Simulation summary

We ran r²SCAN+rVV10 on rhombohedral BaGeF₆(011̄2) on an orthorhombic P₂O₅(100) substrate and found that its work of interfacial separation is 0.43 J/m^2, its d_min (film–substrate) is 2.60 Å and its interface dipole potential is -0.10 eV.
When fcc Au(110) on a tetragonal CdAs₂(110) substrate is calculated with r²SCAN+rVV10 (remark: this method failed a lab check: work of separation), the work of interfacial separation is 1.54 J/m^2.
When Fm-3m NbC(100) on I4/mmm CsAuCl3(001) is calculated with r²SCAN+rVV10 (remark: this method failed a lab check: work of separation), the work of interfacial separation is 0.32 J/m^2.
We ran r²SCAN+rVV10 on I4/mmm CaO2(001) on Pnma Cs2S(100) and found that its work of interfacial separation is 0.36 J/m^2, its d_min (film–substrate) is 2.80 Å and its interface dipole potential is 1.93 eV.
When hexagonal La(0001) on a hexagonal MoSe₂(0001) substrate is calculated with r²SCAN+rVV10 (remark: this method failed a lab check: work of separation), the work of interfacial separation is 1.32 J/m^2.
We ran r²SCAN+rVV10 on TaN(101̄0) (P6̄m2) on a cubic Li₃Sb(100) substrate (remark: this method failed a lab check: work of separation) and found that its work of interfacial separation is 1.49 J/m^2.
We ran r²SCAN+rVV10 on hexagonal Hf₅Si₃(101̄0) on a CsCl-type NdHg(110) substrate and found that its work of interfacial separation is 2.81 J/m^2, its d_min (film–substrate) is 2.94 Å and its Φ(Hf₅Si₃) − Φ(NdHg) is 0.60 eV.
When CsCl-type ThTe(110) on a monoclinic V₂Se₉(110) substrate is calculated with r²SCAN+rVV10 (remark: this method failed a lab check: work of separation), the work of interfacial separation is 1.98 J/m^2.
When hexagonal Hf(0001) on a hexagonal TaB₂(0001) substrate is calculated with r²SCAN+rVV10, the work of interfacial separation is 7.37 J/m^2, the d_min (film–substrate) is 2.45 Å and the Φ(Hf) − Φ(TaB₂) is -1.58 eV.
We ran r²SCAN+rVV10 on β-KBiS₂(101̄4) on a cubic Ge(110) substrate and found that its work of interfacial separation is 0.67 J/m^2, its d_min (film–substrate) is 2.32 Å and its interface dipole potential is -0.93 eV.
We ran r²SCAN+rVV10 on tetragonal ZnSiAs₂(110) on a tetragonal Ga₂AsP(100) [zincblende (110)] substrate and found that its work of separation (WoS) is 1.90 J/m^2, its closest approach of atoms across the junction is 2.29 Å and its interface dipole energy is 0.03 eV.
When P4/mmm CoPt(001) on R3c BiFeO3(11-20) is calculated with r²SCAN+rVV10 (remark: this method failed a lab check: work of separation), the work of interfacial separation is 2.50 J/m^2.
We ran r²SCAN+rVV10 on cubic ScPd₃(110) on a cubic CdS(110) substrate (remark: this method failed a lab check: work of separation) and found that its work of interfacial separation is 2.33 J/m^2.
We ran r²SCAN+rVV10 on orthorhombic NbB(001) on a trigonal Si₃N₄(101̄0) substrate (remark: this method failed a lab check: work of separation) and found that its work of interfacial separation is 3.19 J/m^2.
We ran r²SCAN+rVV10 on the Si-terminated La₂SiO₅(010)/CuAu(101) interface (remark: this method failed a lab check: a work of adhesion's change between two substrates) and found that its work of separation (WoS) is 0.88 J/m^2, its adhesion work (no more than twice the surface energy of the metal) is 0.88 J/m^2 and its contact angle is 112 deg.
When hexagonal Ti(0001) on a hexagonal NbN(101̄1) substrate is calculated with r²SCAN+rVV10, the work of interfacial separation is 4.17 J/m^2, the d_min (film–substrate) is 2.20 Å and the Φ(Ti) − Φ(NbN) is 1.05 eV.